## Pca2_1 Hf0.5Zr0.5O2 (001) slab in vacuum (6 cation layers), polarization along c, alternating Hf and Zr planes, 1×2 surface cell, 2 × (OH⁻ on +P, H⁺ on −P), 2 Sc on Hf sites and 1 O vacancy per 53 Å² cell, dopants mid-film
LDA on r2SCAN+rVV10 geometries results
remark: not checked against measurements; includes a rearrangement of a face; sensitive to the arrangement of H; its sign can depend on which middle layer the dopants took
dopant-induced shift in the vacuum-level step ΔE_vac (P+ surface minus P− surface): -1.20 eV